1. SrY2Se3 in P-3m1, #164: r²SCAN ΔSC 0.11 meV, relative spread of the superconducting gap 78 %, λL 79 nm, SC coherence length (ξ) 630 nm, electronic heat capacity coefficient renormalised by electron-phonon coupling 7.5 mJ/(K² mol of formula units), spin-summed Fermi-level DOS 0.36 per eV per atom
2. BiPtSe in P213, #198: r²SCAN ΔSC 0.090 meV, λL 70 nm, SC coherence length (ξ) 740 nm, electronic heat capacity coefficient renormalised by electron-phonon coupling 5.0 mJ/(K² mol of formula units), spin-summed Fermi-level DOS 0.48 per eV per atom, ħΩ_p 3.4 eV
3. Hf2PdSb3 in P-4m2: PBEsol+SOC ΔSC 0.17 meV, relative spread of the superconducting gap 41 %, λL 66 nm, SC coherence length (ξ) 400 nm, electronic heat capacity coefficient renormalised by electron-phonon coupling 10 mJ/(K² mol of formula units), spin-summed Fermi-level DOS 0.47 per eV per atom
4. hexagonal YPdAl in P-62m, #189: r²SCAN ΔSC 0.16 meV, relative spread of the superconducting gap 55 %, λL 57 nm, SC coherence length (ξ) 400 nm, electronic heat capacity coefficient renormalised by electron-phonon coupling 7.2 mJ/(K² mol of formula units), spin-summed Fermi-level DOS 0.68 per eV per atom
5. MgRh6P4 in P-6m2: r²SCAN ΔSC 0.18 meV, relative spread of the superconducting gap 50 %, λL 95 nm, SC coherence length (ξ) 250 nm, electronic heat capacity coefficient renormalised by electron-phonon coupling 14 mJ/(K² mol of formula units), spin-summed Fermi-level DOS 0.35 per eV per atom
6. B19 WIr: PBEsol+SOC ΔSC 0.062 meV, λL 39 nm, SC coherence length (ξ) 1400 nm, electronic heat capacity coefficient renormalised by electron-phonon coupling 4.0 mJ/(K² mol of formula units), spin-summed Fermi-level DOS 0.60 per eV per atom, ħΩ_p 6.0 eV
7. Nb3Se2 in I4/mmm, #139: r²SCAN ΔSC 0.052 meV, λL 57 nm, SC coherence length (ξ) 1800 nm, electronic heat capacity coefficient renormalised by electron-phonon coupling 5.4 mJ/(K² mol of formula units), spin-summed Fermi-level DOS 0.33 per eV per atom, ħΩ_p 4.1 eV
8. La12Ni6Zn in Im-3, #204: r²SCAN ΔSC 0.78 meV, relative spread of the superconducting gap 31 %, λL 130 nm, SC coherence length (ξ) 32 nm, electronic heat capacity coefficient renormalised by electron-phonon coupling 80 mJ/(K² mol of formula units), spin-summed Fermi-level DOS 0.85 per eV per atom
9. Au5Sn in R32: r²SCAN ΔSC 0.13 meV, λL 37 nm, SC coherence length (ξ) 1100 nm, electronic heat capacity coefficient renormalised by electron-phonon coupling 6.1 mJ/(K² mol of formula units), spin-summed Fermi-level DOS 0.27 per eV per atom, ħΩ_p 6.6 eV
10. Ti6ON2 in P-31m, #162: r²SCAN ΔSC 0.14 meV, λL 77 nm, SC coherence length (ξ) 290 nm, electronic heat capacity coefficient renormalised by electron-phonon coupling 18 mJ/(K² mol of formula units), spin-summed Fermi-level DOS 0.59 per eV per atom, ħΩ_p 3.1 eV
11. YPt2B2C in I4/mmm, #139: PBEsol+SOC ΔSC 3.2 meV, relative spread of the superconducting gap 42 %, λL 63 nm, SC coherence length (ξ) 14 nm, electronic heat capacity coefficient renormalised by electron-phonon coupling 15 mJ/(K² mol of formula units), spin-summed Fermi-level DOS 0.46 per eV per atom
12. Ta5Ge3 in I4/mcm, #140: r²SCAN ΔSC 0.11 meV, λL 59 nm, SC coherence length (ξ) 700 nm, electronic heat capacity coefficient renormalised by electron-phonon coupling 10 mJ/(K² mol of formula units), spin-summed Fermi-level DOS 0.37 per eV per atom, ħΩ_p 4.0 eV